Within r2SCAN meta-GGA, Nb2Ir2GeSi (P21/c) is found to have a V/N of 15.2 Å³/atom. Within HSE06 hybrid DFT, BiTlO$_3$ (R3c, no. 161) is found to have a V/N of 15.7 Å³/atom.